First-principles data

According to r²SCAN, Li24Nb7WO32 (Cm) has a ρ_calc of 4.25 g/cm^3, an energy above the lowest-energy combination of other phases of 15 meV/atom and an E_coh of 5.42 eV/atom.

At the r²SCAN level, Ti₂GaC MAX phase (P6₃/mmc) shows a ρ_calc of 5.41 g/cm^3, an energy above the lowest-energy combination of other phases of -18 meV/atom, an E_coh of 5.80 eV/atom and a Fermi-level density of states of 0.31 per eV per atom.

At the r²SCAN level, AcIr₂In₂ (P4/nmm) shows a ρ_calc of 12.18 g/cm^3, an energy above the lowest-energy combination of other phases of 61 meV/atom, an E_coh of 5.02 eV/atom and a Fermi-level density of states of 0.41 per eV per atom.

According to r2SCAN+rVV10, BaGaAlS4 (P4/nbm) has a ρ_calc of 3.38 g/cm^3, an energy above the lowest-energy combination of other phases of 12 meV/atom and an E_coh of 4.61 eV/atom.

At the r²SCAN level, GdLu3O6 (Ibca) shows a ρ_calc of 9.00 g/cm^3, an energy above the lowest-energy combination of other phases of 9 meV/atom and an E_coh of 7.22 eV/atom.

At the LDA level, WAlSi (P3₂12) shows a ρ_calc of 9.56 g/cm^3, an energy above the lowest-energy combination of other phases of -3 meV/atom and a Fermi-level density of states of 0.51 per eV per atom.

According to r2SCAN+rVV10, KTlCO3 (C2/m) has a ρ_calc of 4.82 g/cm^3, an energy above the lowest-energy combination of other phases of 28 meV/atom and an E_coh of 4.83 eV/atom.

At the r²SCAN level, NbNi₄Rh (Cm) shows a ρ_calc of 9.76 g/cm^3, an energy above the lowest-energy combination of other phases of 79 meV/atom, an E_coh of 5.27 eV/atom and a Fermi-level density of states of 0.91 per eV per atom.

At the r2SCAN+rVV10 level, Ta₄MoS₁₀ (Cm) shows a ρ_calc of 6.56 g/cm^3, an energy above the lowest-energy combination of other phases of -2 meV/atom, an E_coh of 5.84 eV/atom and a Fermi-level density of states of 0.23 per eV per atom.

Measurements on CdSnO3 (Pnma) find a density of 7.615 g/cm³ (perovskite type, X-ray cell volume). According to r²SCAN, perovskite cadmium metastannate has a ρ_calc of 7.65 g/cm^3, an energy above the lowest-energy combination of other phases of 9 meV/atom and an E_coh of 4.21 eV/atom.

According to r²SCAN, Ag₂BiO₃ (Pnn2) has a ρ_calc of 8.60 g/cm^3, an energy above the lowest-energy combination of other phases of -3 meV/atom and an E_coh of 3.40 eV/atom.

Measurements on Co2SiO4 (Pnma) find a density of 4.63 g/cm³ (orthorhombic, 298 K). At the r²SCAN level, alpha-cobalt orthosilicate shows a ρ_calc of 4.77 g/cm^3, an energy above the lowest-energy combination of other phases of 47 meV/atom and an E_coh of 5.54 eV/atom.

At the r²SCAN level, ZrMoN2 (R-3m) shows a ρ_calc of 8.10 g/cm^3, an energy above the lowest-energy combination of other phases of 218 meV/atom, an E_coh of 6.28 eV/atom and a Fermi-level density of states of 0.50 per eV per atom.

At the r²SCAN level, Zr₄RhGa (I422) shows a ρ_calc of 7.47 g/cm^3, an energy above the lowest-energy combination of other phases of 12 meV/atom, an E_coh of 5.72 eV/atom and a Fermi-level density of states of 0.69 per eV per atom.

According to r²SCAN, Li₂SmAu₃ (P4/mmm) has a ρ_calc of 11.26 g/cm^3, an energy above the lowest-energy combination of other phases of 56 meV/atom and a Fermi-level density of states of 0.40 per eV per atom.

At the r2SCAN+rVV10 level, LaThSb₂Te₂ (P4/nmm) shows a ρ_calc of 7.89 g/cm^3, an E_coh of 4.93 eV/atom and a Fermi-level density of states of 0.238 per eV per atom.